Fe2BaS3 (#38) | r²SCAN+rVV10 | crystal density: 4.36 g cm⁻³ | cohesive energy: 4.79 eV atom⁻¹
CrCuS2 (#166) | r2SCAN | crystal density: 4.04 g cm⁻³ | formation energy with respect to competing phases: 46 meV atom⁻¹ | cohesive energy: 4.06 eV atom⁻¹
VNbO4 (#109) | r2SCAN | crystal density: 5.22 g cm⁻³ | formation energy with respect to competing phases: -28 meV atom⁻¹ | cohesive energy: 6.56 eV atom⁻¹
CuCo(SeO3)2 (P21/c) | r²SCAN+U | crystal density: 5.44 g cm⁻³
Mn2Hf (#227) | PBE | crystal density: 11.28 g cm⁻³ | formation energy with respect to competing phases: -91 meV atom⁻¹ | cohesive energy: 4.97 eV atom⁻¹ | N(EF): 0.81 per eV per atom
Ga5Ti7 (#123) | r2SCAN | crystal density: 6.02 g cm⁻³ | formation energy with respect to competing phases: 51 meV atom⁻¹ | cohesive energy: 4.38 eV atom⁻¹ | N(EF): 0.78 per eV per atom
LiCoF4 (Cc) | r2SCAN | crystal density: 3.73 g cm⁻³ | cohesive energy: 4.14 eV atom⁻¹
Tl4Te3S8 (#155) | PBE | crystal density: 5.39 g cm⁻³ | cohesive energy: 2.76 eV atom⁻¹
NiFeF6 (P21/c) | r2SCAN | crystal density: 4.12 g cm⁻³ | formation energy with respect to competing phases: 26 meV atom⁻¹ | cohesive energy: 4.08 eV atom⁻¹
K3RbO2 (#115) | r2SCAN | crystal density: 2.88 g cm⁻³ | formation energy with respect to competing phases: 9 meV atom⁻¹ | cohesive energy: 2.63 eV atom⁻¹
BeNiMn2 (#99) | r²SCAN+rVV10 | crystal density: 6.55 g cm⁻³ | cohesive energy: 4.08 eV atom⁻¹ | N(EF): 0.559 per eV per atom
Ti2CaO4 (#63) | r²SCAN+U | crystal density: 4.28 g cm⁻³ | formation energy with respect to competing phases: -65 meV atom⁻¹
SnPtTe (#29) | r2SCAN | crystal density: 10.45 g cm⁻³ | formation energy with respect to competing phases: -94 meV atom⁻¹
MnCdS2 (#33) | r2SCAN | crystal density: 4.12 g cm⁻³ | formation energy with respect to competing phases: 3 meV atom⁻¹ | cohesive energy: 3.51 eV atom⁻¹
Sr2SiO3(CO3) (P21) | r2SCAN | crystal density: 3.75 g cm⁻³ | formation energy with respect to competing phases: 52 meV atom⁻¹ | cohesive energy: 6.11 eV atom⁻¹
HgRbF4 (#141) | r2SCAN | crystal density: 5.51 g cm⁻³ | formation energy with respect to competing phases: 34 meV atom⁻¹ | cohesive energy: 2.68 eV atom⁻¹